{"compound": "OsO3", "space_group": "Pm-3m", "system": "N substituting for O, 1 in 24", "method": "r2SCAN meta-GGA", "remark": "doubtful", "substitution energy E_sub [eV]": 2.61}
{"compound": "TiSnSe₄", "space_group": "P3m1", "system": "point defect Cr_Sn, 1 out of 4", "method": "SevenNet-0 (machine-learned potential)", "remark": "doubtful: it includes the strain energy of another functional's geometry", "substitution energy E_sub [eV]": -0.73}
{"compound": "NbSiC2", "space_group": "P3m1", "system": "Sc substituting for Nb (site 2 of 2), 1 in 8", "method": "r2SCAN meta-GGA", "substitution energy E_sub [eV]": -0.11}
{"compound": "TiNbRu4Al2", "space_group": "R-3m", "system": "Ge substituting for Al, 1 in 8", "method": "r2SCAN meta-GGA", "substitution energy E_sub [eV]": 0.28}
{"compound": "ScZnInO4", "space_group": "R3m", "system": "Sn substituting for In, 1 in 4", "method": "DFT (PBEsol)", "remark": "doubtful", "substitution energy E_sub [eV]": 0.78}
{"compound": "Zr₂CN", "space_group": "P3̄m1", "system": "point defect P_C (site 2 of 2), 1 out of 9", "method": "LAK", "remark": "doubtful: it includes the strain energy of another functional's geometry", "substitution energy E_sub [eV]": 0.55}
{"compound": "Ti₃PtSi₄", "space_group": "Pm", "system": "point defect Sc_Ti (site 3 of 3), 1 out of 12", "method": "MACE-MPA-0 (machine-learned potential)", "substitution energy E_sub [eV]": 0.07}
{"compound": "ZrSiC2", "space_group": "P3m1", "system": "Hf substituting for Zr (site 1 of 2), 1 in 8", "method": "BLYP", "remark": "doubtful: it includes the strain energy of another functional's geometry", "substitution energy E_sub [eV]": -0.19}